At the r2SCAN level, Mg2RhPd (P4/mmm) shows an electric field gradient (EFG) V_zz at magnesium nuclei of 0.15 ×10²¹ V/m², an EFG asymmetry parameter η at the Mg site of 0.00, a magnitude of C_Q(Mg) of 0.730 MHz, a highest nuclear quadrupole resonance frequency of magnesium of 0.219 MHz, an electric field gradient (EFG) V_zz at rhodium nuclei of 1.75 ×10²¹ V/m² and an EFG asymmetry parameter η at the Rh site of 0.00. At the r2SCAN+rVV10 level, CuInGeSe4 (I-4, No. 82) shows an in-plane (ab) hole effective mass of 0.74 m_0 and a hole mass parallel to the c-axis of 0.95 m_0.